When the (110) surface of BaCaAu2 [Fm-3m] (5.3 Å film) is calculated with r2SCAN meta-GGA, the specific surface energy is 0.42 J/m2.

When the (10-11) surface of Hf4C3 [R-3m] (11.3 Å film) is calculated with DFT (PBEsol), the specific surface energy is 3.50 J/m2.

We ran DFT (PBEsol) on a (110) slab of Nb₂CN [Cmc2₁] (12.4 Å film) and found that its specific surface energy is 2.83 J/m2.

We ran HSE06 hybrid DFT on a (100) slab of MoPd₇ [I4/mmm] (3.9 Å film) (remark: doubtful: it includes the strain energy of another functional's geometry) and found that its specific surface energy is 1.58 J/m2.